DFT results

LAU-type SiO2 at 245 K and 3 bar
functional: PBE-D3(BJ)
E − E$_{quartz}$: 11.5 kJ/mol per T